Computed values

Calculations on a neutral N interstitial in ZrTa2Nb3 (P4/mmm) (24-atom cell, from the pure elements) with HSE06 (remark: doubtful: it includes the strain energy of another functional's geometry) yield an energy of formation of -3.77 eV.

Calculations on Sc4AsTe4 (I4/m) with r2SCAN yield a bulk elastic modulus of 52 GPa.

Calculations on the point defect V_{Cd}^× (site 5 of 6) in Cd6SSeTe4 (Cm) (supercell of 24 atoms) with PBEsol yield a calculated width of the largest electronic gap close to EF of 0.859 eV and a calculated energy gap between occupied and unoccupied states of 0.000 eV.

With PET-OMAD-S (machine-learned potential), we obtain for CsGaP (Immm) a lowest zone-center optical phonon frequency (negative if imaginary) of 43.56 cm^-1.